Ba4AsP11 (P1) was studied in optB88-vdW, where its calculated energy band gap equals 1.28 eV.
Al3BN2As2 (P3m1) (in the Al3BN2P2 lattice) was studied in HSE06 (remark: without LO-TO splitting), where its highest optical phonon frequency at Γ equals 950 cm^-1.